Computed values

Calculations on CmCl5 [No. 2] with r2SCAN+rVV10 yield an E_f of -1.74 eV atom⁻¹. With DFT-r2SCAN, we obtain for Au5 Ba4 Pt2 [No. 10] an interband contribution to ε2 at 0.5 eV of 30, an interband contribution to ε2 at 0.75 eV of 15, an interband contribution to ε2 at 1 eV of 15, an interband contribution to ε2 at 1.25 eV of 17, an interband contribution to ε2 at 1.5 eV of 17 and an interband contribution to ε2 at 2 eV of 10. With DFT-r2SCAN, we obtain for Co1 Ti2 W1 [No. 123] a plasma energy ħω_p of 4.92 eV, a vF,rms of 4.52 ×10⁵ m/s, a resistivity–mean free path product (ρλ) of 9.58 ×10⁻¹⁶ Ω m², a plasma frequency along the direction where it is lowest of 3.38 eV, a plasma frequency along the direction where it is highest of 5.54 eV and a ρλ product along the best axis of 7.57 ×10⁻¹⁶ Ω m². With DFT-r2SCAN, we obtain for Ba3 Zn2 [No. 127] a computed electronic band gap of 0.00 eV. With DFT-r2SCAN, we obtain for O4 Rb5 Yb1 [No. 59] an energy above the convex hull of 6 meV atom⁻¹, an E_coh of 3.43 eV atom⁻¹, a theoretical density of 4.48 g/cc and a SOC-corrected formation energy of -1.728 eV atom⁻¹. Calculations on Cu1 Sn3 Y3 [No. 12] with DFT-r2SCAN yield a computed electronic band gap of 0.00 eV. With DFT-r2SCAN, we obtain for the Mössbauer signal from 237Np nuclei in Co1 Ge1 Np1 [No. 2] a Np Mössbauer isomer shift with respect to NpAl2 of 4 mm/s. With DFT-r2SCAN, we obtain for Al1 Hf1 Ru1 [No. 63] an avg. Im ε_inter for λ from 800 to 2500 nm of 25. With DFT-r2SCAN, we obtain for Ge2 Hf2 Zn1 [No. 12] an unscreened Drude ħω_p of 2.39 eV, a smallest principal value of unscreened ħω_p of 2.02 eV, a lowest-energy plasmon of 17.70 eV, a solar absorptance αs (opaque) of 45 %, a luminous transmittance of a 10 nm thick film of 21 % and a width of the hyperbolic region of 0.00 eV. Calculations on Cs1 S2 Yb1 [No. 166] with r2SCAN+rVV10 yield a magnitude of the Yb spin magnetic moment with spin-orbit coupling of 0.69 μB. Calculations on Rb2BaNp2O7 [I4/mmm] with DFT-r2SCAN yield a volume per atom of 18.0 Å³/atom. Calculations on pyrochlore terbium titanate with DFT-r2SCAN yield a mean Bader atomic volume of terbium of 13.5 Å^3, a mean Bader atomic volume of titanium of 6.8 Å^3 and a mean Bader atomic volume of oxygen of 12.7 Å^3. With DFT-r2SCAN, we obtain for Mo5 Nb5 V2 [No. 12] a niobium 4d density of states at the Fermi energy per eV per niobium atom of 0.65, a vanadium 3d density of states at the Fermi energy per eV per vanadium atom of 0.86 and a molybdenum 4d density of states at the Fermi energy per eV per molybdenum atom of 0.45. Calculations on Ag1 Ca2 In8 [No. 123] with DFT-r2SCAN yield a calcium 3d density of states at the Fermi energy per eV per calcium atom of 0.43, a silver 4d density of states at the Fermi energy per eV per silver atom of 0.085, an indium 5s density of states at the Fermi energy per eV per indium atom of 0.12 and an indium 5p density of states at the Fermi energy per eV per indium atom of 0.38. With DFT-HSE06, we obtain for Li1 P1 Se2 [No. 9] a computed electronic band gap of 1.58 eV. With r2SCAN+U, we obtain for LiScVF6 [P42nm] a principal component of the electric field gradient at the lithium site of -0.044 ×10²¹ V/m², an electric field gradient asymmetry η at the lithium nucleus of 0.23, a Li quadrupolar coupling magnitude of 0.043 MHz, a highest pure quadrupole resonance frequency of lithium of 0.022 MHz, a principal component of the electric field gradient at the scandium site of 2.02 ×10²¹ V/m² and an electric field gradient asymmetry η at the scandium nucleus of 0.81. Calculations on In1 Mg1 Y1 [No. 194] with DFT-r2SCAN yield an elastic constant C11 of 122 GPa, an elastic constant C12 of 29.4 GPa, an elastic constant C13 of 33.6 GPa, an elastic constant C33 of 86.0 GPa and an elastic constant C44 of 50.4 GPa. With DFT-r2SCAN, we obtain for Mg1 Sc1 Tl2 [No. 123] a number of electrons in occupied 3d states per Sc atom of 2.0, a centre of gravity of the occupied Sc 3d states with respect to the Fermi energy of -1.48 eV, a number of electrons in occupied 6s states per Tl atom of 1.4, a centre of gravity of the occupied Tl 6s states with respect to the Fermi energy of -6.85 eV, a number of electrons in occupied 6p states per Tl atom of 2.5 and a centre of gravity of the occupied Tl 6p states with respect to the Fermi energy of -2.72 eV. With DFT-r2SCAN, we obtain for Y2RhSn [P4/mmm] a plasma energy ħω_p of 4.59 eV, a vF,rms of 5.74 ×10⁵ m/s, a resistivity–mean free path product (ρλ) of 14.8 ×10⁻¹⁶ Ω m², a plasma frequency along the direction where it is lowest of 4.00 eV, a plasma frequency along the direction where it is highest of 4.86 eV and a ρλ product along the best axis of 13.0 ×10⁻¹⁶ Ω m². Calculations on Sc4GaSbN [Cmcm] with DFT-r2SCAN yield a Sb quadrupolar coupling magnitude of 68.1 MHz, a highest pure quadrupole resonance frequency of antimony of 20.2 MHz, a principal component of the electric field gradient at the nitrogen site of 2.48 ×10²¹ V/m², an electric field gradient asymmetry η at the nitrogen nucleus of 0.01, a N quadrupolar coupling magnitude of 1.23 MHz and a highest pure quadrupole resonance frequency of nitrogen of 0.924 MHz. Calculations on Cu1 Rh1 S2 [No. 166] with DFT-r2SCAN yield a bulk/shear modulus ratio of 3.79, a speed of longitudinal sound waves of 5.30 km/s, a S-wave velocity VS of 2.34 km/s, an average elastic wave velocity vm of 2.65 km/s, a θ_Debye of 300 K and a glass limit of κ_lat of 0.80 W/(m·K). Calculations on As1 La4 S2 Sb1 [No. 10] with r2SCAN+rVV10 yield a lanthanum 5d density of states at the Fermi energy per eV per lanthanum atom of 0.57, a lanthanum 4f density of states at the Fermi energy per eV per lanthanum atom of 0.11, an antimony 5s density of states at the Fermi energy per eV per antimony atom of 0.001, an antimony 5p density of states at the Fermi energy per eV per antimony atom of 0.11, an arsenic 4s density of states at the Fermi energy per eV per arsenic atom of 0.001 and an arsenic 4p density of states at the Fermi energy per eV per arsenic atom of 0.082. Calculations on Cl6 Co1 Na1 Pu1 [No. 163] with r2SCAN+U yield a computed electronic band gap of 1.90 eV. Calculations on Au5 Pd6 V1 [No. 65] with DFT-r2SCAN yield a max. atomic-sphere spin moment ms of 1.82 μB. Calculations on C4H6CdO2S4 [No. 15] with r2SCAN + SOC yield a valence-band spin splitting Δv of 0.00 meV, a VB spin-splitting coefficient α of 0.00 eV Å, a conduction band spin-splitting energy of 0.00 meV and a conduction-band spin-splitting constant α of 0.00 eV Å. Calculations on Al11 Ca1 Mn1 [No. 12] with DFT-r2SCAN yield an elastic constant C46 of -5.0 GPa. Calculations on K4 La3 Np1 Te8 [No. 166] with r2SCAN+rVV10 yield an effective valence band density of states (300 K) of 4.2e+19 per cm³, a VB1–VB2 splitting in the spin channel of the VBM of 0.00 eV and an energy separation between the spin-up and spin-down valence-band maxima of 0.63 eV. With r2SCAN+rVV10, we obtain for KAmSiSe4 [P21] a computed electronic band gap of 0.25 eV. Calculations on O6 Sr2 Ta1 Yb1 [No. 14] with DFT-HSE06 yield a computed electronic band gap of 5.19 eV. Calculations on Li8 P2 Se1 [No. 71] with DFT-r2SCAN yield a NN Li–Li separation of 2.46 Å, a shortest Li–P distance of 2.52 Å and a shortest Li–Se distance of 2.57 Å. Calculations on C2 Ge1 Hf4 Zn1 [No. 187] with DFT-r2SCAN yield a worst-axis ρ0λ of 91.6 ×10⁻¹⁶ Ω m². With r2SCAN+rVV10, we obtain for Cu1 Hg1 K1 S2 [No. 13] an E_f of -0.62 eV atom⁻¹.